| crystal | case | theory | remark | result |
|---|---|---|---|---|
| SiMe3(NMe2) adsorbed on bare β-Si3N4(0001) | molecular adsorption, coverage 0.67 nm⁻² | r2SCAN+rVV10 | the surface is metastable, as it has a lower form; at best metastable, as a reacted form is lower in r2SCAN+rVV10 | total Bader charge summed over the adsorbate atoms, net of nuclear charge 0.02 e; adsorption-induced vacuum level shift -1.18 eV |
| AlH(CH₃)₂F/Al₃Ti(110) (Al-terminated) | - | rev-vdW-DF2 | - | q_Bader(ads) -0.94 e; adsorbate-induced work function change, one adsorbate per 1.4 nm² 0.12 eV; harmonic ν_max of the adsorbate 3002 1/cm |